Computed values

We ran PBE+D3(BJ) on ZrSnS$_2$Se$_2$ (P2/m) ((100) biaxial strain, ε = -1.5%) and found that its DOS near E$_F$ (about ±0.2 eV) is 0.176 states/eV per atom, its E$_{strain}$ is 4.032 meV/atom and its average in-plane stress (tensile positive) is -1.796 GPa.
When RuCoNiAl (F$\bar{4}$3m) is calculated with r²SCAN (remark: doubtful), the DOS near E$_F$ (about ±0.2 eV) is 0.697 states/eV per atom and the spin polarisation near the Fermi level is -51.19 %.
When Ti5Nb (Pmmm) (-2.4% biaxial strain in the (010) plane) is calculated with optB88-vdW, the DOS near E$_F$ (about ±0.2 eV) is 1.663 states/eV per atom and the average in-plane stress (tensile positive) is -0.822 GPa.
We ran r²SCAN on TaNb$_4$N$_5$ (Cm) and found that its DOS near E$_F$ (about ±0.2 eV) is 0.072 states/eV per atom.
When BaSrIrO4 (I4mm) (-1.5% uniaxial strain along [100]) is calculated with PBE, the DOS near E$_F$ (about ±0.2 eV) is 0.517 states/eV per atom, the E$_{strain}$ is -0.152 meV/atom and the uniaxial stress σ (positive in tension) is -0.400 GPa.
We ran rSCAN on Al$_4$NSb$_3$ (Cmmm) (remark: doubtful) and found that its DOS near E$_F$ (about ±0.2 eV) is 0.356 states/eV per atom.
When Ag$_2$AuSn (P3m1) is calculated with PBE+rVV10L (remark: doubtful), the DOS near E$_F$ (about ±0.2 eV) is 0.303 states/eV per atom and the Fermi-surface average of v$_F$ is 11.10 10⁵ m/s.
We ran WC on body-centered cubic molybdenum and found that its DOS near E$_F$ (about ±0.2 eV) is 0.618 states/eV per atom and its Fermi-surface average of v$_F$ is 8.000 10⁵ m/s.
We ran PBE on PdNiGe2 (Pmc21) and found that its DOS near E$_F$ (about ±0.2 eV) is 0.289 states/eV per atom.
We ran LDA+SOC on Na (Im-3m) and found that its DOS near E$_F$ (about ±0.2 eV) is 0.447 states/eV per atom and its Fermi-surface average of v$_F$ is 10.98 10⁵ m/s.
When BiRuAl$_2$Se$_6$ (R3) (at 5 gigapascals) is calculated with PBE, the DOS near E$_F$ (about ±0.2 eV) is 0.440 states/eV per atom.
When a two-dimensional (2D) nanosheet of ZrSnSe$_4$ is calculated with vdW-DF2, the DOS near E$_F$ (about ±0.2 eV) is 0.201 states/eV per atom.
We ran PW91 on InBi (Pm-3m) and found that its DOS near E$_F$ (about ±0.2 eV) is 0.620 states/eV per atom and its Fermi-surface average of v$_F$ is 10.93 10⁵ m/s.
When TaSnS$_4$ (P$\bar{3}$m1) is calculated with PBE+D3(BJ), the DOS near E$_F$ (about ±0.2 eV) is 0.314 states/eV per atom.
We ran LAK on RhNiAs (P4/nmm) and found that its DOS near E$_F$ (about ±0.2 eV) is 0.160 states/eV per atom.
When ZnSn$_3$ (P6$_3$/mmc) is calculated with LDA, the DOS near E$_F$ (about ±0.2 eV) is 0.459 states/eV per atom.
When PtPd$_2$NiSi$_4$ (Pm) (uniaxially strained by +2.25% along [010], zero transverse strain) is calculated with PBE, the DOS near E$_F$ (about ±0.2 eV) is 0.300 states/eV per atom, the E$_{strain}$ is 4.413 meV/atom and the uniaxial stress σ (positive in tension) is 4.421 GPa.
We ran r²SCAN on YGa$_3$ (Pm$\bar{3}$m) and found that its DOS near E$_F$ (about ±0.2 eV) is 0.413 states/eV per atom, its Hill-averaged shear modulus G$_H$ is 41.82 GPa, its E$_{Hill}$ is 105.3 GPa, its elastic constant C$_{11}$ is 131.1 GPa, its elastic constant C$_{12}$ is 43.41 GPa and its elastic constant C$_{44}$ is 40.53 GPa.
When Hf2W3N5 (R-3m) is calculated with PBE (remark: doubtful), the DOS near E$_F$ (about ±0.2 eV) is 0.499 states/eV per atom.
When RbAgF$_3$ (Pm$\bar{3}$m) (uniaxially strained by +1% along [111], zero transverse strain) is calculated with PBEsol, the DOS near E$_F$ (about ±0.2 eV) is 0.276 states/eV per atom, the E$_{strain}$ is 0.123 meV/atom and the uniaxial stress σ (positive in tension) is 0.863 GPa.
We ran SCAN on HfMoN$_2$ (P$\bar{3}$m1) and found that its DOS near E$_F$ (about ±0.2 eV) is 0.297 states/eV per atom.
When L12 scandium trialuminide (Pm$\bar{3}$m) is calculated with PBE, the DOS near E$_F$ (about ±0.2 eV) is 0.328 states/eV per atom, the Fermi-surface average of v$_F$ is 7.307 10⁵ m/s, the Hill-averaged shear modulus G$_H$ is 68.28 GPa, the E$_{Hill}$ is 162.3 GPa, the elastic constant C$_{11}$ is 175.4 GPa and the elastic constant C$_{12}$ is 42.56 GPa. In experiments on it, the shear modulus is 68 GPa (L1_2, 298 K) and the Young's modulus is 166 GPa (L1_2, 298 K).
We ran r²SCAN on Zr$_3$Mo$_2$N$_5$ (R$\bar{3}$m) (at 6 gigapascals) and found that its DOS near E$_F$ (about ±0.2 eV) is 0.456 states/eV per atom.
When InVP2Br2 (P-6m2) (-3% uniaxial strain along [1-100]) is calculated with PBE, the DOS near E$_F$ (about ±0.2 eV) is 0.575 states/eV per atom.
We ran PBEsol on Au$_3$Ag$_2$In$_2$Sn$_3$ (Pm) and found that its DOS near E$_F$ (about ±0.2 eV) is 0.387 states/eV per atom.
We ran PBE on FeNi$_3$Si$_2$ (P$\bar{3}$m1) (in the PdNi$_3$Si$_2$ lattice) and found that its DOS near E$_F$ (about ±0.2 eV) is 0.756 states/eV per atom, its spin polarisation near the Fermi level is -18.59 % and its maximum local spin moment is 1.808 μ_B.
We ran r²SCAN on SnSi$_4$CGe$_4$ (R3m) and found that its DOS near E$_F$ (about ±0.2 eV) is 0.099 states/eV per atom.
When body-centered tetragonal elemental tin (I4/mmm) ((110) biaxial strain, ε = -1.2%) is calculated with LDA, the DOS near E$_F$ (about ±0.2 eV) is 0.508 states/eV per atom, the Fermi-surface average of v$_F$ is 15.66 10⁵ m/s and the average in-plane stress (tensile positive) is -0.977 GPa.
We ran PBE on In2TeN (Imma) and found that its DOS near E$_F$ (about ±0.2 eV) is 0.514 states/eV per atom.
We ran r²SCAN on Pt$_3$Ni$_3$Ge$_2$Si (Pm) and found that its DOS near E$_F$ (about ±0.2 eV) is 0.244 states/eV per atom.
We ran AM05 on Au (Fm-3m) and found that its DOS near E$_F$ (about ±0.2 eV) is 0.273 states/eV per atom, its Fermi-surface average of v$_F$ is 13.93 10⁵ m/s, its elastic constant C$_{11}$ is 162.8 GPa and its elastic constant C$_{12}$ is 146.0 GPa. Experimentally, Au (Fm-3m) has a C11 of 192.3 GPa (fcc, 298 K) and a C12 of 166 GPa (single crystal).
When Ti2IrPdSi4 (Pm) (+1.5% uniaxial strain along [010], other dimensions held) is calculated with PBE, the DOS near E$_F$ (about ±0.2 eV) is 0.571 states/eV per atom, the E$_{strain}$ is 2.362 meV/atom and the uniaxial stress σ (positive in tension) is 3.553 GPa.